First-principles data

[PBEsol] SiO2(101) (α-cristobalite, 4.9 single silanols/nm²), band of the C-C stretch of CH bonded to two C and Hf (the lower in wavenumber of 2 such; 2 modes per cell) at the reacting site before the step O-Hf(C5H5)2Cl* + H2O → O-Hf(C5H5)2(OH)* + HCl (earlier: HfCp2Cl2 binds at O-H and loses Cl as HCl), cell area 1.6 nm² (remark: not checked against measurements; rough, from few k-points): in-plane infrared intensity I_x + I_y per cell = 1.8 km/mol
[PBEsol] β-Si3N4(0001) with 6.0 NH2 and 6.0 NH per nm², band of the rock of NH2 bonded to Si (2 modes per cell) at the reacting site before the step N-H* + SiMe3Cl → N-SiMe2Cl* + CH4, 1.5 nm² cell (remark: not checked against measurements; less sure, as it couples to atoms that were held; rough, from few k-points): in-plane infrared intensity I_x + I_y per cell = 290 km/mol
[rev-vdW-DF2] HfO2(001) (monoclinic, hydroxylated, 7.6 bridging OH/nm²), band of the antisymmetric Hf-O stretch of O bonded to three Hf (mixed with the antisymmetric Hf-O stretch of O bonded to two Hf; the highest in wavenumber of 3 such; one mode per cell) at the reacting site after the step O-H* + (O)2HfCl2* → (O)3HfCl* + HCl (earlier: HfCl4 binds at O-H and loses Cl as HCl, then the grafted group loses Cl as HCl to another O-H; one surface proton had also moved), cell area 1.1 nm² (remark: not checked against measurements; the product may have lower forms): integrated IR absorption intensity per cell, polarised along the surface normal = 110 km/mol
[PBEsol] OH-terminated 4H-SiC(0001) (one OH per surface Si atom), band of the Si-O stretch of OH bonded to Si (mixed with the rock of CH3 bonded to Si; 2 modes per cell) at the reacting site after the step O-H* + SiMe3(NMe2) → O-SiMe3* + HNMe2, cell area 1.0 nm² (remark: not checked against measurements; an idealized termination; the product may have lower forms): integrated IR absorption intensity per cell, polarised along the surface normal = 36 km/mol
[r²SCAN+rVV10] otherwise hydrogen-saturated 2×1 silicon (001) surface, band of the antisymmetric C-H stretch of CH3 bonded to Ge (2 modes per cell) at the reacting site after the step SiH3CH3(g) → SiH3* + CH3* (at neighbouring atoms of two dimers in one row (bare Ge and bare Ge)), cell area 2.4 nm² (remark: not checked against measurements; the product may have lower forms): integrated IR absorption intensity per cell, polarised along the surface normal = 0.4 km/mol
[PBEsol] bare m-ZrO2(-111), band of the symmetric Si-C stretch of CH3 bonded to Si (one mode per cell) at the reacting site after the step SiMe3(NMe2) → SiMe3* + NMe2*, cell area 1.3 nm² (remark: not checked against measurements; the product may have lower forms): integrated IR absorption intensity per cell, polarised along the surface normal = 0.4 km/mol
[PBEsol] (110) face of zinc-blende ZnS covered with one H2S per outermost zinc atom, with one in three molecules dissociated into SH and H, band of the rock of CH3 bonded to Si (mixed with the antisymmetric Si-C stretch of CH3 bonded to Si; the 3rd highest in wavenumber of 3 such; 2 modes per cell) at the reacting site after the step S-H* + SiMe3(NMe2) → S-SiMe3* + HNMe2, cell area 1.2 nm² (remark: not checked against measurements; the product may have lower forms): integrated IR absorption intensity per cell, polarised along the surface normal = 0.0 km/mol
[r²SCAN+rVV10] ruthenium(0001) carrying a quarter monolayer of oxygen in hcp hollows, (2×2), band of the umbrella of CH3 bonded to O (one mode per cell) at the reacting site after the step MeOH → OMe* + H* (MeOH dissociates at a bond to H), cell area 1.0 nm² (remark: not checked against measurements; the product may have lower forms): integrated IR absorption intensity per cell, polarised along the surface normal = 0.3 km/mol
[rev-vdW-DF2] hydroxylated α-Al2O3(0001), with 15.3 bridging OH per nm², band of the bend of OH bonded to two Al and Ru (mixed with the bend of OH bonded to two Al; the 3rd highest in wavenumber of 3 such; 2 modes per cell) at the reacting site after the step O-H* + RuCp2 → O-Ru(C5H5)* + CpH, 1.4 nm² cell (remark: not checked against measurements; the product may have lower forms): integrated IR absorption intensity per cell, polarised along the surface normal = 37 km/mol
[r²SCAN+rVV10] a-InGaZnO4 terminated by OH at an areal density of 6.9 nm⁻², band of the scissor of CH2 bonded to C and N (mixed with the antisymmetric deformation of CH3 bonded to C; 2 modes per cell) at the reacting site before the step O-H* + O-SiH2(NEt2)* → (O)2SiH2* + HNEt2 (earlier: SiH2(NEt2)2 binds at O-H and loses NEt2 as HNEt2), cell area 1.2 nm² (remark: not checked against measurements; one small patch, and a learned potential made the glass): integrated IR absorption intensity per cell, polarised along the surface normal = 4.4 km/mol
[r²SCAN+rVV10] AlN(10-10) surface with each top-layer Al capped by one NH2 and each top-layer N by one H, band of the symmetric N-H stretch of weakly hydrogen-bonded NH2 bonded to Al (6 modes per cell), cell area 0.9 nm² (remark: not checked against measurements): integrated IR absorption intensity per cell, polarised along the surface normal = 1.5 km/mol
[r²SCAN+rVV10] pristine Ge(100) in the p(2×2) asymmetric-dimer structure, band of the antisymmetric C-H stretch of CH3 bonded to N (the lower in wavenumber of 2 such; one mode per cell) at the reacting site after the step Hf(NEtMe)4 → Hf(NEtMe)3* + NEtMe*, cell area 1.3 nm² (remark: not checked against measurements; the product may have lower forms): integrated IR absorption intensity per cell, polarised along the surface normal = 0.3 km/mol
[r²SCAN+rVV10] pristine W(110), band of the Mo-F stretch of F bonded to Mo (one mode per cell) at the reacting site after the step MoF6 → MoF5* + F*, cell area 1.1 nm² (remark: not checked against measurements; the product may have lower forms): integrated IR absorption intensity per cell, polarised along the surface normal = 120 km/mol
[PBEsol] pristine Mo(110), band of the wag of CH2 bonded to C and Ru (the lower in wavenumber of 2 such; one mode per cell) at the reacting site after the step Ru(dmbd)(CO)3 → Ru(dmbd)(CO)2* + CO* (dmbd = 2,3-dimethylbutadiene), cell area 1.1 nm² (remark: not checked against measurements; the product may have lower forms): integrated IR absorption intensity per cell, polarised along the surface normal = 0.0 km/mol
[PBEsol] In2O3(111) (bixbyite, hydroxylated, 3.4 bridging OH/nm²), band of the antisymmetric Si-C stretch of CH3 bonded to Si (mixed with the rock of CH3 bonded to Si; one mode per cell) at the reacting site after the step O-H* + SiMe3(NMe2) → O-SiMe3* + HNMe2, cell area 1.8 nm² (remark: not checked against measurements; the product may have lower forms): integrated IR absorption intensity per cell, polarised along the surface normal = 0.0 km/mol